{"compound": "orthorhombic Ti3Pd4Al", "space_group": "Pmma", "system": "neutral vacancy on the Ti sublattice (site 3 of 3), 32-atom cell, chemical potentials of the pure elements", "method": "DFT (r2SCAN)", "defect formation energy [eV]": 1.2}
{"compound": "orthorhombic AlB2PAs2", "space_group": "Imm2", "system": "neutral vacancy on the As sublattice, 30-atom cell, chemical potentials of the pure elements", "method": "DFT (r2SCAN)", "defect formation energy [eV]": 4.6}
{"compound": "tetragonal Zr2Pd2Cu2GaAl", "space_group": "P-4m2", "system": "neutral Pd-on-Cu antisite defect, 32-atom cell, chemical potentials of the pure elements", "method": "DFT (PBEsol)", "defect formation energy [eV]": -0.7}
{"compound": "Zr4C3O", "space_group": "Cmmm", "system": "neutral C vacancy (site 2 of 2), 32-atom cell, from the pure elements", "method": "hybrid DFT (HSE06)", "remark": "doubtful: it includes the strain energy of another functional's geometry", "defect formation energy [eV]": 1.4}
{"compound": "hexagonal Zr2PtPdAl2", "space_group": "P-6m2", "system": "neutral vacancy on the Zr sublattice, 36-atom cell, chemical potentials of the pure elements", "method": "hybrid DFT (HSE06)", "remark": "doubtful: it includes the strain energy of another functional's geometry", "defect formation energy [eV]": 2.0}
{"compound": "V4Cr2Mn3", "space_group": "P-3m1", "system": "neutral V vacancy (next to 3 Cr, 7 Mn and 4 V), 36-atom cell, from the pure elements", "method": "MACE-MPA-0 (machine-learned potential)", "defect formation energy [eV]": 2.9}
{"compound": "In3Al4As4Sb3", "space_group": "P1", "system": "neutral As vacancy (site 3 of 4), 42-atom cell, from the pure elements", "method": "PET-OMat-S (machine-learned potential)", "defect formation energy [eV]": 2.4}
{"compound": "monoclinic Y4SnPTe2", "space_group": "P2/m", "system": "neutral vacancy on the P sublattice, 32-atom cell, chemical potentials of the pure elements", "method": "hybrid DFT (HSE06)", "remark": "doubtful: it includes the strain energy of another functional's geometry", "defect formation energy [eV]": 4.4}
{"compound": "orthorhombic ordered Cd0.75Hg0.25Se", "space_group": "Pmc2_1", "system": "neutral Hg self-interstitial, 32-atom cell, chemical potentials of the pure elements", "method": "r2SCAN+D4", "defect formation energy [eV]": 1.4}
{"compound": "orthorhombic V12CuGe3", "space_group": "Pmmm", "system": "neutral Cu-on-vanadium antisite defect (site 3 of 5), 32-atom cell, chemical potentials of the pure elements", "method": "hybrid DFT (HSE06)", "remark": "doubtful: it includes the strain energy of another functional's geometry", "defect formation energy [eV]": 0.6}
{"compound": "monoclinic MnGeCl4", "space_group": "C2/m", "system": "neutral H interstitial, 36-atom cell, chemical potentials of the pure elements", "method": "rVV10", "defect formation energy [eV]": 1.6}
{"compound": "tetragonal Pd9Ag2Sn", "space_group": "P4/mmm", "system": "neutral He interstitial, 24-atom cell, chemical potentials of the pure elements", "method": "DFT (PBEsol)", "defect formation energy [eV]": 3.4}
{"compound": "trigonal HfNb2VN4", "space_group": "P3m1", "system": "neutral vacancy on the Nb sublattice (site 1 of 2), 32-atom cell, chemical potentials of the pure elements", "method": "TM", "remark": "doubtful: it includes the strain energy of another functional's geometry", "defect formation energy [eV]": 3.5}
{"compound": "monoclinic LaAg8Zn4", "space_group": "C2/m", "system": "neutral Ag-on-Zn antisite defect, 26-atom cell, chemical potentials of the pure elements", "method": "r2SCAN+D3(BJ)+SOC", "remark": "doubtful: it includes the strain energy of another functional's geometry", "defect formation energy [eV]": 0.2}
{"compound": "trigonal NaLiBe2P2", "space_group": "P-3m1", "system": "neutral vacancy on the Na sublattice, 54-atom cell, chemical potentials of the pure elements", "method": "PBEsol+D3(BJ)", "remark": "doubtful: it includes the strain energy of another functional's geometry", "defect formation energy [eV]": 2.6}
{"compound": "RbCaVCl6", "space_group": "P312", "system": "neutral Cl interstitial, 27-atom cell, from the pure elements", "method": "TM", "remark": "doubtful: it includes the strain energy of another functional's geometry", "defect formation energy [eV]": -0.9}
{"compound": "monoclinic Co2Mn3O8", "space_group": "C2/m", "system": "neutral vacancy on the Mn sublattice (site 1 of 2), 26-atom cell, chemical potentials of the pure elements", "method": "DFT (r2SCAN)", "defect formation energy [eV]": 5.7}
{"compound": "monoclinic FeAg2ZnO4", "space_group": "P2/m", "system": "neutral Fe-on-Ag antisite defect (site 2 of 2), 32-atom cell, chemical potentials of the pure elements", "method": "DFT (r2SCAN)", "defect formation energy [eV]": -0.9}
{"compound": "orthorhombic Cr2Ir3B5", "space_group": "Imm2", "system": "neutral vacancy on the Ir sublattice (4-fold site), 50-atom cell, chemical potentials of the pure elements", "method": "DFT (r2SCAN)", "defect formation energy [eV]": 3.4}
{"compound": "tetragonal ZrIrGa5", "space_group": "P4/mmm", "system": "neutral Ir-on-Ga antisite defect (12-fold site), 28-atom cell, chemical potentials of the pure elements", "method": "PET-OMat-S (machine-learned potential)", "defect formation energy [eV]": -1.3}
{"compound": "tetragonal Ca2Zn3InGa4", "space_group": "P-4m2", "system": "neutral H interstitial, 30-atom cell, chemical potentials of the pure elements", "method": "hybrid DFT (HSE06)", "remark": "doubtful: it includes the strain energy of another functional's geometry", "defect formation energy [eV]": 0.4}
{"compound": "rhombohedral Ti3InS6", "space_group": "R-3", "system": "neutral vacancy on the Ti sublattice (site 1 of 2), 40-atom cell, chemical potentials of the pure elements", "method": "rMS-RPBEl", "remark": "doubtful: it includes the strain energy of another functional's geometry", "defect formation energy [eV]": 4.8}
{"compound": "cubic Rh3Bi2S2", "space_group": "I2_13", "system": "neutral Bi self-interstitial, 28-atom cell, chemical potentials of the pure elements", "method": "hybrid DFT (HSE06)", "remark": "doubtful: it includes the strain energy of another functional's geometry", "defect formation energy [eV]": 2.5}
{"compound": "monoclinic CaPt3B", "space_group": "Pm", "system": "neutral B-on-Pt antisite defect (12-fold site), 30-atom cell, chemical potentials of the pure elements", "method": "r2SCAN+SOC", "remark": "doubtful: it includes the strain energy of another functional's geometry", "defect formation energy [eV]": 2.4}